orthorhombic HfRhAl(001) surface (Pnma), 11.2 Å film by DFT (PBEsol) → work function 4.0 eV
Pt₂AuSn₄, (0001) surface slab, about 9 Å thick (on the ordered crystal's own axes), with Al for the outermost Sn by MVS → work function 4.5 eV
rhombohedral Fe₆Co(0001) surface (R-3m), 17.0 Å film by BEEF-vdW → work function 4.2 eV
orthorhombic MgRhIn₂(001) surface (Cmcm), 4.2 Å film by HSEsol → work function 3.5 eV
monoclinic Ir₃Cu₄Al₃(100) surface (P2/m), 11.3 Å film by r2SCAN meta-GGA → work function 4.6 eV
orthorhombic ordered Sb₂Se₀.₅Te₂.₅(100) surface (Imm2), 4.3 Å film by DFT (PBEsol) → work function 4.2 eV
hexagonal Mg₃Hf₃Zr(0001) surface (P6₃/m), 4.9 Å film by N12 → work function 3.6 eV
tetragonal Y₄NbN₅(110) surface (I4), 15.8 Å film by r2SCAN meta-GGA → work function 2.4 eV
Hf₂Te, (100) surface slab, about 8 Å thick, with Ti for the outermost Hf by DFT (PBEsol) → work function 4.0 eV
NiSnBi, (11-20) surface slab, about 8 Å thick (on the ordered crystal's own axes), with Pb for the outermost Sn by HSE06 hybrid DFT → work function 4.2 eV
AuCoS2 (P2/c), (010) surface, 9.9 Å film by r2SCAN+rVV10 → work function 5.1 eV
CaLa2Pd (Pnma), (001) surface, 9.6 Å film by r2SCAN+rVV10+SOC → work function 3.1 eV
Ba₃AuAg₃, (100) surface slab, about 11 Å thick (on the ordered crystal's own axes), with Cd for the outermost Ag by HISS+SOC (remark: doubtful: this k-mesh is coarse for a metal) → work function 2.5 eV
monoclinic LaGa₃(001) surface (C2/m), 13.9 Å film by r2SCAN meta-GGA → work function 3.9 eV
monoclinic Pt₇Sn₃(100) surface (C2/m), 15.2 Å film by HSE06 hybrid DFT → work function 4.5 eV
tetragonal Co₂ZrGe₂(100) surface (I4/mmm), 7.5 Å film by r2SCAN+rVV10 → work function 4.6 eV